Simulation summary

At the r2SCAN+rVV10 level, atomic H adsorbed on GaN(10-10), with one NH2 on each top Ga and one H on each top N (coverage 1.01 per nm²) (remark: a self-trapped state could be lower; the gap nearly closes, so it's sensitive to the cell and method) shows a shortest bond from adsorbate H to surface N of 1.02 Å.

At the HSE06 on r2SCAN geometries level, an O atom (neighbours Ga at 1.80 Å (which has 3 O), Ga at 1.84 Å (4 O), In at 2.17 Å (6 O); 3.1 Å from the defect) at an O vacancy (charge +1; the missing O was bonded to 1 In and 3 Ga; nearest metals Ga at 1.8 Å, Ga at 1.8 Å, Ga at 2.3 Å, In at 2.8 Å and Ga at 3.1 Å) in amorphous In-Ga oxide (In:Ga = 1:2) (remark: a learned potential made the glass; this form is never the stable one in HSE06) shows a net s spin on the atom (in its PAW sphere) of 0.005 electrons and a net p spin on the atom (in its PAW sphere) of 0.033 electrons.